loss of a C atom from CCC* to the Ru(0001) surface, leaving C2* + C*; harmonic transition-state theory on optB88-vdW//rev-vdW-DF2 (remark: the same calculation in rev-vdW-DF2 missed its lab check on barriers; only an estimate, as no saddle converged); log10 of the forward rate constant in s⁻¹ (200 °C): -1.1; log10 of the forward rate constant in s⁻¹ (300 °C): 1.4; log10 of the forward rate constant in s⁻¹ (400 °C): 3.1; log10 of the backward rate constant in s⁻¹ (300 °C, per site at unit coverages): -0.9
reaction RhO(chd)* → Rh(chd)* + O* on Rh(111), chd: 1,3-cyclohexadiene; harmonic transition-state theory on rev-vdW-DF2 (remark: this method missed its lab check on barriers); log10 of the forward rate constant in s⁻¹ (200 °C): 11.5; log10 of the forward rate constant in s⁻¹ (300 °C): 11.7; log10 of the forward rate constant in s⁻¹ (400 °C): 11.8; log10 of the backward rate constant in s⁻¹ (300 °C, per site at unit coverages): 10.1
reaction MoCp2Cl2* + Al* → MoCp2Cl* + AlCl* on Mo(110); harmonic transition-state theory on r²SCAN+rVV10//rev-vdW-DF2 (remark: the same calculation in rev-vdW-DF2 missed its lab check on barriers; further bonds break past the saddle); log10 of the forward rate constant in s⁻¹ (200 °C, per site at unit coverages): 11.3; log10 of the forward rate constant in s⁻¹ (300 °C, per site at unit coverages): 11.7; log10 of the forward rate constant in s⁻¹ (400 °C, per site at unit coverages): 12.0; log10 of the backward rate constant in s⁻¹ (300 °C, per site at unit coverages): -16.0